Calculated properties

When KBaHgSbO6 (I-4m2) is calculated with r²SCAN+rVV10, the theoretical density is 6.88 g/cm3 and the cohesive energy is 3.87 eV per atom.